Task: estimate the r²SCAN result for Mg2Pd4BiSb in R-3m, #166.
Answer: computed band gap Eg 0.00 eV